Calculated properties

## HfNb2Mo8 (C2/m), (110) surface, 9.3 Å film
vdW-DF3-opt1 results
work function φ: 4.0 eV

## Ti2C (Pnma), (100) surface, 19.8 Å film
DFT-LDA results
work function φ: 2.7 eV

## tetragonal CrTiHf$_{2}$N$_{4}$ (100) surface (No. 119), 6.6 Å film
r2SCAN+rVV10 results
work function φ: 2.7 eV

## monoclinic SnPt$_{2}$Sr$_{2}$ (010) surface (No. 15), 8.9 Å film
r2SCAN+SOC results
work function φ: 3.2 eV